{"formula": "Li2PtBr6", "sg": "P-31m", "case": "isolated sheet, 2 layers thick", "xc": "rVV10", "cleavage energy [J/m2]": 0.25}
{"formula": "PtOF2", "sg": "Pca21", "case": "isolated sheet, 2 layers thick", "xc": "rVV10", "cleavage energy [J/m2]": 0.36}